With r2SCAN meta-GGA, we obtain for Be2Am2GeO7 (P-421m) a mean Bader charge on beryllium atoms of 1.76 e, a mean Bader charge on americium atoms of 2.15 e, a mean Bader charge on germanium atoms of 2.48 e and a mean Bader charge on oxygen atoms of -1.47 e.

Calculations on K2SrBe2F8 (R-3m) with r2SCAN meta-GGA yield a mean Bader charge on potassium atoms of 0.90 e, a mean Bader charge on strontium atoms of 1.76 e, a mean Bader charge on beryllium atoms of 1.78 e and a mean Bader charge on fluorine atoms of -0.89 e.

Calculations on Sr4CuAu3 (Pmm2) with r2SCAN meta-GGA yield a mean Bader charge on strontium atoms of 1.32 e, a mean Bader charge on copper atoms of -0.97 e and a mean Bader charge on gold atoms of -1.44 e.

With r2SCAN meta-GGA, we obtain for YZn5 (P63/mmc) a mean Bader charge on yttrium atoms of 1.61 e and a mean Bader charge on zinc atoms of -0.32 e.

Calculations on ZrCo6Si4 (P-6m2) with r2SCAN meta-GGA yield a mean Bader charge on zirconium atoms of 1.74 e, a mean Bader charge on cobalt atoms of -0.45 e and a mean Bader charge on silicon atoms of 0.24 e.

With r2SCAN meta-GGA, we obtain for TiV2Sn (Ama2) a mean Bader charge on titanium atoms of 0.91 e, a mean Bader charge on vanadium atoms of 0.26 e and a mean Bader charge on tin atoms of -1.43 e.

Calculations on Ti2VW (F-43m) with r2SCAN meta-GGA yield a mean Bader charge on titanium atoms of 0.95 e, a mean Bader charge on vanadium atoms of 0.31 e and a mean Bader charge on tungsten atoms of -2.21 e.

Calculations on Hf2N2Se (P-3m1) with r2SCAN meta-GGA yield a mean Bader charge on hafnium atoms of 2.36 e, a mean Bader charge on nitrogen atoms of -1.75 e and a mean Bader charge on selenium atoms of -1.24 e.

With r2SCAN meta-GGA, we obtain for Pd3AuSb6Te2 (R-3) a mean Bader charge on palladium atoms of -0.39 e, a mean Bader charge on gold atoms of -0.70 e, a mean Bader charge on antimony atoms of 0.28 e and a mean Bader charge on tellurium atoms of 0.09 e.

Calculations on CaEuAl3O7 (P21) with r2SCAN meta-GGA yield a mean Bader charge on calcium atoms of 1.65 e, a mean Bader charge on europium atoms of 2.16 e, a mean Bader charge on aluminum atoms of 2.55 e and a mean Bader charge on oxygen atoms of -1.64 e.

With r2SCAN+U+rVV10, we obtain for ordered TiBr1.5Cl1.5 (Pm) a mean Bader charge on titanium atoms of 1.83 e, a mean Bader charge on bromine atoms of -0.57 e and a mean Bader charge on chlorine atoms of -0.65 e.

Calculations on Sc3Mn2PdGe3 (Amm2) with r2SCAN meta-GGA yield a mean Bader charge on scandium atoms of 1.55 e, a mean Bader charge on manganese atoms of 0.29 e, a mean Bader charge on palladium atoms of -0.93 e and a mean Bader charge on germanium atoms of -1.44 e.